formula	space group	system	method	remark	result	expt.
the gas-phase dissociative ionization e⁻ + TaF4(NHMe) → TaF3(NHMe)⁺ + F + 2 e⁻	-	-	ωB97M-V//ωB97X-D3(BJ)	not checked against measurements	thermochemical reaction threshold ΔE(0 K) 12.77 eV	-
O vacancy near the amorphous HfO2/amorphous InGa3Zn2O8 interface	-	6.3 Å into the amorphous InGa3Zn2O8 from interface 1, at a site bonded to 2 Ga + 1 In	HISS	one site in one model; a metastable level in HSE06; the same calculation in HSE06 missed its lab check	Et − Ev (+1/0), a-InGa3Zn2O8 1.70 eV	-
bare α-Al2O3(0001)	-	Si atom (bonded to 4 F, and to O of the surface) of intact adsorbed SiF4, coverage 0.73 per nm²	r2SCAN on r2SCAN+rVV10 geometries	partly dissociated, with a bond stretched by over 18%; a bond of the surface opens	atoms-in-molecules (AIM) charge on Si in the ground state 3.27 e; net Bader charge of the core-ionized silicon atom, core-hole charge included 3.51 e; Bader electrons gained by the adsorbate upon core-hole creation (overestimates the charge transfer) 0.30	-
formation of Al(N(CH3)2)2I* and TaI4* from Al(N(CH3)2)2* and TaI5* on the Al termination of Al3Ta(110)	-	-	RPBE//rev-vdW-DF2	-	activation energy relative to the separately adsorbed reactants 0.24 eV	-
gallium nitride	P6_3mc	wurtzite structure, under a constant hydrostatic pressure of 8 GPa, in tension along [0001], other stresses relaxed, stress and strain counted from the hydrostatic state	DFT (r2SCAN)	-	transverse strain perpendicular to the loading direction and to [2-1-10] at 1% tensile strain -0.2 %; transverse strain perpendicular to the loading direction and to [2-1-10] at 2.5% tensile strain -0.5 %; transverse strain perpendicular to the loading direction and to [2-1-10] at 5% tensile strain -1.0 %; transverse strain perpendicular to the loading direction and to [2-1-10] at 7.5% tensile strain -1.3 %; transverse strain perpendicular to the loading direction and to [2-1-10] at 10% tensile strain -1.6 %; transverse strain perpendicular to the loading direction and to [2-1-10] at 12.5% tensile strain -1.7 %	-
NHCl + Cl channel of gas-phase NHCl2 dissociation	-	-	B2GP-PLYP-D3(BJ)//ωB97X-D3(BJ)	not checked against measurements	0 K bond dissociation energy 1.90 eV	-
freestanding rutile-type GeO2 (P42/mnm) nanosheet with (101) faces and a thickness of 6 cation layers	-	bare	r2SCAN+rVV10	not checked against measurements	average bond length of 2-fold coordinated surface O 1.83 Å; average Bader charge on surface O atoms bonded to 2 cations -1.22 e	-
non-crystalline In–Ga–Zn oxide with [In]:[Ga]:[Zn] = 1:1:4	-	metal with the most spin at interstitial H (charge 0; with a neutral H atom or a hole on O)	HSE06 on r2SCAN geometries	a learned potential made the glass; the isotropic part lacks core polarization; such forms are almost never the stable ones; most sites ionize in HSE06	isotropic ⁶⁷Zn hyperfine coupling (mean over 8 sites where that is Zn) -52.0 MHz; isotropic ⁶⁷Zn hyperfine coupling (lowest of 8 sites where that is Zn) -74.0 MHz; isotropic ⁶⁷Zn hyperfine coupling (highest of 8 sites where that is Zn) 9.0 MHz; scatter (1σ) of the isotropic ⁶⁷Zn hyperfine coupling (over 8 sites where that is Zn) 28 MHz	-
Si(GeH3)(OH)2-GeH3 + Cl2 reaction in water (Si–Ge bond oxidation, cluster model of SiGe)	-	3 further explicit waters, etchant at 1 mol/L, one-step oxidation	ωB97M-V/C-PCM//B3LYP-D4	this method missed its lab check; ωB97M-V's barriers for Ge and SiGe are far above those from measured etch rates	ΔG‡(25 °C, largest rise from reactants or any earlier minimum) 85.6 kJ mol⁻¹; lg(k/s⁻¹) per bond from Eyring theory at 25 °C and c(etchant) = 1 mol/L -2.2	-
pristine Ru(0001)	-	reaction [C4H9S]* + Ru(tmm)(CO)3 → [C4H9S]Ru(tmm)(CO)2* + CO (Ru(tmm)(CO)3 = tricarbonyl(trimethylenemethane)ruthenium) at a full inhibitor layer of butanethiol (bound by BuSH → C4H9S* + ½ H2; 5.7 per nm²), less one molecule per cell,, 1.57 nm² cell	rev-vdW-DF2//r2SCAN+rVV10	not checked against measurements; other bonds change too	reaction energy including product desorption, relative to the separated reactants 0.47 eV	-
4H-SiC(000-1) with hydrogen surface termination	-	reaction SiH2Cl2(g) + H* → SiH2Cl* + HCl(g) (exchange with a surface group; the two bonds swap partners) at a surface C atom, 0.98 nm² cell	HSE06-D3(BJ)//r2SCAN+rVV10	not checked against measurements	adsorption energy E_ads of the reactant (negative = exothermic) -0.42 eV; energy of reaction ΔEr (reactants and products both separated) 0.28 eV; ΔE_rxn from separated reactants to products still adsorbed on the surface -0.03 eV; desorption energy E_des of the gaseous product 0.32 eV	-
wurtzite zinc oxide	-	N interstitial, charge +2, spin 1/2, about Cs symmetry, nucleus: O with 4 Zn at 1.93 to 1.97 Å, 2.71 Å from the atom with the most spin, mean of 2 alike	hybrid DFT (HSE06)	this charge is never the stable one; the sign means little, as η is near 1	¹⁷O quadrupolar coupling constant CQ -1.88 MHz; EFG asymmetry parameter η 0.97	-
Al3Ni2	P-3m1	O bound to the Ni vacancy, O next to 4 Al, including the vacancy's formation, O taken from O2 gas, removed Ni referred to the pure element	RPBE on rescaled r2SCAN geometries	not checked against measurements	solution energy without ZPE correction -1.08 eV; impurity solution energy after r2SCAN zero-point correction -1.06 eV	-
WCl + H channel of gas-phase WHCl dissociation	-	-	r2SCAN-D4//ωB97X-D3(BJ)	not checked against measurements	0 K bond dissociation energy 2.96 eV	-
amorphous SiO2 with 4.1 OH/nm²	-	reaction O-H* + Ru(EtCp)(dmpd) → O-Ru(EtCp)* + Hdmpd (Ru(EtCp)(dmpd) = (2,4-dimethylpentadienyl)(ethylcyclopentadienyl)ruthenium) at a full inhibitor layer of acetic acid (bound by AcOH + OH* → C2H3O2* + H2O; 3.4 per nm²), 1.45 nm² cell	r2SCAN+rVV10	not checked against measurements; crowded by its periodic images; from a constrained structure, not a true saddle; one patch of a glass that a learned potential made; the slab has a lower form	ETS − EIS, with the adsorbed state as initial state (IS) 1.77 eV	-
tantalum disilicide	P6_422	(10-12) surface plane, outer planes as cut: TaSi/Si/Si/Si at depths of 0.0/0.4/0.8/0.9 Å	optB88-vdW//rev-vdW-DF2	not checked against measurements	WF 4.57 eV	TaSi2 (P6222): work function 4.71 eV (298 K)
dissociation of gaseous NiCl2(NH3) into NiCl2 and NH3	-	-	B2GP-PLYP-D3(BJ)//ωB97X-D3(BJ)	not checked against measurements	0 K bond dissociation energy 1.24 eV	-
Al2O3 on Al0.25Ga0.75N(0001)	-	mean line of the regular Ga atoms inside the Al0.25Ga0.75N in a stack	r2SCAN ΔSCF on HSE06 geometries	one small model of the interface; the glass has partly ordered	Ga 2p XPS chemical shift relative to the free GaCl3 molecule (solid referred to the valence band edge of Al0.25Ga0.75N, molecule to the vacuum level) -10.66 eV	-
reaction in which HO2⁻ in water oxidizes the silicon–silicon bond of the Si model cluster SiHF2-SiH3	-	3 further explicit waters, etchant at 1 mol/L, multistep oxidation	ωB97M-V/SMD//B3LYP-D4	this method missed its lab check; no saddle was found, so a constrained structure stands in for it; in ωB97M-V/SMD it lies below a neighboring minimum, so is no barrier from that side	relative Gibbs energy of TS1 (Si-O formation, 25 °C, separated reactants taken as zero) 13.4 kJ mol⁻¹	-
water-solvated Si(NH2)3-NH2	-	before any attack on the bond shown by the dash	ωB97M-V/SMD//B3LYP-D4	-	WBI(Si–N_leaving) 0.80; IAO-derived charge of the silicon center 1.73 e; intrinsic atomic orbital (IAO) charge of the departing nitrogen -1.06 e; ε_HOMO -9.204 eV; E_LUMO (possibly a diffuse state) 0.841 eV	-
*AlClI → *AlI + *Cl on Al3Ti(110) (Al-terminated)	-	-	r2SCAN+rVV10//rev-vdW-DF2	the same calculation in rev-vdW-DF2 missed its lab check	activation energy from the adsorbed reactant 0.45 eV	-
bare Rh(111)	-	C atom (in C4H4S; bonded to H and C, and to 2 Rh of the surface) of reacted thiophene (rearranged), coverage 1.01 per nm²	RPBE ΔSCF on r2SCAN+rVV10 geometries	not checked against measurements; other products may be lower	core-level C 1s binding-energy shift (relative to C bonded to H, C and S in gaseous thiophene, after adding the adsorbate-free surface's work function) -2.09 eV	-
β-silicon nitride	P6_3/m	silicon–nitrogen divacancy, on the N site with 3 Si neighbours at a mean 1.73 Å, net spin 2 μB at charge +1 and 1 μB at charge 0	HISS + one-dimensional multiphonon theory with HSE06 coupling	the carrier changes its orbital on the way; from an extrapolated curve; such values missed their lab check badly, and real capture can be far faster	σp(T = 300 K) for direct multiphonon capture of a hole at a defect of charge 0 2.9e-15 cm²	-
NO adsorbate on Co(0001)	-	-	optB88-vdW//rev-vdW-DF2	the same calculation in rev-vdW-DF2 missed its lab check	Ead (negative = bound) -2.60 eV; formation energy referenced to gas-phase NH3, H2O and H2 1.49 eV	-